Simulation summary

Task: estimate the SevenNet-l3i5 (machine-learned potential) result for hexagonal IrCo11 (No. 189).
Answer: bulk modulus B 163 GPa

Q: What does SevenNet-l3i5+D3(BJ) (machine-learned potential) give for triclinic Sr4PSbICl (No. 2) (ordered, space group P-1)?
A: The bulk modulus B is 29 GPa.

Task: estimate the PBEsol result for orthorhombic Ta2Nb2Ni5 (No. 71) (fixed Ta2Nb2Ir5 cell).
Answer: bulk modulus B 80 GPa

Task: estimate the PBEsol result for tetragonal MgSn4Te5 (No. 87).
Answer: bulk modulus B 47 GPa

Task: estimate the MACE-MPA-0 (machine-learned potential) result for tetragonal Cu2CdO4 (No. 88).
Answer: bulk modulus B 117 GPa

Q: What does r2SCAN give for cubic WZn6 (No. 225)?
A: The bulk modulus B is 113 GPa.

Q: What does MACE-MPA-0 (machine-learned potential) give for monoclinic BaSr2CdTe4 (No. 10)?
A: The bulk modulus B is 33 GPa.

Q: What does HSE06 give for tetragonal Ca3YPt4 (No. 139)?
A: The bulk modulus B is 78 GPa.

Task: estimate the r2SCAN result for tetragonal TaNbN (No. 129).
Answer: bulk modulus B 269 GPa

Task: estimate the PBEsol result for Ir2PtNi (P4/mmm).
Answer: bulk modulus B 323 GPa

Q: What does PBEsol give for orthorhombic Ru3Ni (No. 25)?
A: The bulk modulus B is 318 GPa.

Q: What does MACE-MPA-0 (machine-learned potential) give for Pt2SiSn (Fdd2) (remark: doubtful: it relaxed to a cell whose proportions differ from the given one's by over 8%)?
A: The bulk modulus B is 134 GPa.

Task: estimate the MACE-MPA-0 (machine-learned potential) result for hexagonal Hf6VSb2 (No. 189).
Answer: bulk modulus B 103 GPa

Q: What does SevenNet-0 (machine-learned potential) give for monoclinic CoNi2Ag3Pt6 (No. 6)?
A: The bulk modulus B is 170 GPa.

Q: What does MACE-MPA-0 (machine-learned potential) give for trigonal RbIrBiO6 (No. 149)?
A: The bulk modulus B is 28 GPa.

Q: What does HSE06 give for orthorhombic ordered Mg0.5Zn0.5LaGe (No. 71) (fixed MgZnLa2Sn2 cell)?
A: The bulk modulus B is 35 GPa.

Task: estimate the PET-OMAD-S (machine-learned potential) result for rhombohedral NbPt (No. 166).
Answer: bulk modulus B 209 GPa

Task: estimate the MACE-MPA-0 (machine-learned potential) result for orthorhombic ordered InP0.25As0.25Sb0.5 (No. 38) (under 1 GPa pressure).
Answer: bulk modulus B 51 GPa

Q: What does PBEsol give for VCu3 (Pm-3m)?
A: The bulk modulus B is 155 GPa.

Q: What does PET-OMat-S (machine-learned potential) give for Cd2STe (Pmc21)?
A: The bulk modulus B is 42 GPa.

Q: What does PBEsol give for Cs2PtC6N6 (P-31m)?
A: The bulk modulus B is 13 GPa.

Q: What does PET-OMat-S (machine-learned potential) give for tetragonal Nb5Ni (No. 123)?
A: The bulk modulus B is 175 GPa.

Q: What does MEAM (force field) give for orthorhombic Pt5Cu (No. 65)?
A: The bulk modulus B is 255 GPa.

Task: estimate the PBEsol result for hexagonal BaCaSbH (No. 186).
Answer: bulk modulus B 28 GPa